Simulation summary

compound & symmetry & case & theory & result & experiment \\
\hline
C₂Hf₅N₃ & C2/m, No. 12 & Se substituting for N (site 2 of 2), 1 out of 9 & DFT (PBE) & a-axis length 5.695 angstrom; unit-cell edge length b 3.286 angstrom; c-axis length 13.56 angstrom; ⟨d_NN⟩ (dopant site, 6-fold coordination) 2.565 angstrom; volumetric strain based on volume per atom 4.405 % & - \\
C₂SiTi & P6₃mc, No. 186 & - & DFT (PBE) & a-axis length 3.197 angstrom; c-axis length 10.73 angstrom; theoretical density 3.495 g cm⁻³; mean NN distance 1.943 angstrom; minimum interatomic distance 1.915 angstrom & - \\
Ca₂CdPd & - & (010)-oriented slab, approximately 8 Å thick, indexed in the unit cell of the ordered structure & DFT (PBE) & a-axis length 4.585 angstrom; unit-cell edge length b 11.36 angstrom; mean NN distance 2.873 angstrom; thickness between the outermost atoms 6.566 angstrom & - \\
GaSb & - & - & DFT (LDA) & a-axis length 6.048 angstrom; theoretical density 5.750 g cm⁻³; mean NN distance 2.619 angstrom; minimum interatomic distance 2.619 angstrom & a = 6.13 Å (zincblende), density = 5.6 g/cm³ (solid at its melting point) \\
rock-salt ScAs & Fm-3m & - & DFT (PBEsol) & a-axis length 5.414 angstrom & a = 5.48 Å (NaCl type) \\
K₃SbSe₄ & R3c, No. 161 & Si substituting for Sb, 1 out of 4 & DFT (PBE) & a-axis length 11.80 angstrom; c-axis length 13.39 angstrom; ⟨d_NN⟩ (dopant site, 4-fold coordination) 2.300 angstrom; volumetric strain based on volume per atom -0.922 % & - \\
Sb₂SeTe₂ & - & two-dimensional crystal & DFT (PBE) & a-axis length 4.234 angstrom; thickness between the outermost atoms 7.280 angstrom & - \\
ordered Cd₀.₅Zn₀.₅Te & P3m1, No. 156 & - & DFT (PBEsol) & a-axis length 4.423 angstrom; c-axis length 7.321 angstrom & - \\
La3Pb7 & Cmmm & - & DFT (PBEsol) & a-axis length 4.730 angstrom; unit-cell edge length b 25.94 angstrom; c-axis length 4.812 angstrom; theoretical density 10.51 g cm⁻³; mean NN distance 3.333 angstrom; minimum interatomic distance 3.243 angstrom & - \\
Mg₂O₃Zn & P3̄m1, No. 164 & N substituting for O (next to 3 Mg and 3 Zn), biaxial ε_∥ = +3% in (0001) ({111} in cubic indices), 1/12 substitution & DFT (PBEsol) & a-axis length 3.086 angstrom; c-axis length 7.223 angstrom; ⟨d_NN⟩ (dopant site, 6-fold coordination) 2.140 angstrom; volumetric strain based on volume per atom 0.414 % & - \\
NW & P6₃/mmc, No. 194 & Ta substituting for W (site 2 of 2), 1 out of 16 & DFT (r2SCAN) & a-axis length 2.842 angstrom; c-axis length 11.61 angstrom; ⟨d_NN⟩ (dopant site, 6-fold coordination) 2.249 angstrom; volumetric strain based on volume per atom 0.385 % & - \\
Co₂Cu & P3̄m1, No. 164 & - & DFT (PBEsol) & a-axis length 2.462 angstrom; c-axis length 24.42 angstrom & - \\